Q: What does r2SCAN+U give for cubic cobaltosic oxide?
A: The energy of formation is -1.31 eV per atom.
In the lab, it shows a formation enthalpy of -854 kJ/mol (298 K).

Task: estimate the DFT (PBEsol) result for tetragonal Ba2Y5Mg6 in I4/mmm, No. 139.
Answer: volume 30.2 Å³ per atom

Task: estimate the r2SCAN, of the electrons alone, at long wavelengths result for monoclinic CsBeP in C2/m, No. 12.
Answer: refractive index 2.273 and birefringence 0.487

Task: estimate the r2SCAN+rVV10 result for Li2CuAl in P4/nmm.
Answer: calculated band gap 0.00 eV